First-principles data

amorphous Ga-Zn oxide (Ga:Zn = 1:5), defect-free, quenched sample 5 by r²SCAN ΔSCF (remark: such values missed their lab check; a learned potential made the glass) -> shift of the average ΔBE (O 1s − Ga 2p) from its value in crystalline β-Ga2O3 -0.14 eV, Δ[EB(O 1s) − EB(Zn 2p)] (mean binding energies, relative to crystalline ZnO) -0.25 eV